{"compound": "InGaZnO4 in a low-density amorphous state at 4.75 g/cm³", "system": "Zn atom (bonded to 4 O; 1.94 Å from the defect) at an O vacancy (charge +2; the missing O was bonded to 1 In, 1 Ga and 1 Zn; nearest metals Zn at 1.9 Å, In at 2.2 Å, Ga at 2.5 Å, Ga at 3.2 Å and Ga at 3.3 Å)", "method": "LAK on r2SCAN geometries", "remark": "such values missed their lab check; a learned potential made the glass", "quadrupole coupling C_Q of ⁶⁷Zn [MHz]": 23.5}